Simulation summary

Zr2Si3 [Pmma], (100) surface; r2SCAN; surface energy 1.7 J/m²
Ca$_2$FeLi$_4$O$_8$Si [P$\bar{4}$2m]; r2SCAN+U; density 3.13 g/cm³; energy above competing phases 52 meV/atom
Cu$_2$Ni$_3$Pt$_{13}$ [P$\bar{3}$1m]; r2SCAN; formation energy -0.1 eV per atom
N$_2$SrZr [R$\bar{3}$m]; HSE06; volume 14 Å³ per atom
(001) Li$_{17}$Mg$_{18}$Ni$_4$ surface [I4/mmm]; r2SCAN; surface energy 0.4 J/m²
(110) MgPd$_2$Ti surface [Fm$\bar{3}$m]; r2SCAN; surface energy 1.4 J/m²
(0001) 2H-NbS$_2$ surface; r2SCAN+rVV10; work function 6.3 eV
In$_{18}$N$_{20}$W [Pmn2$_1$]; r2SCAN; formation energy -0.1 eV per atom
BeBr$_3$Ga [P2$_1$/c]; HSE06; computed least direct gap 4.09 eV
jacobsite (Fe$_2$MnO$_4$); r2SCAN+U; overpotential of oxygen evolution 0.63 V; free energy of the step from OH to O 1.57 eV; free energy of adsorbed OH 1.86 eV
(20$\bar{1}$) Co$_2$ScSi$_2$Zr surface [P2$_1$/m]; r2SCAN; work function 3.8 eV
(001) Ba$_2$HfN$_4$Zr surface [Pmma]; r2SCAN; adsorption energy of whole CH4 in r2SCAN -0.13 eV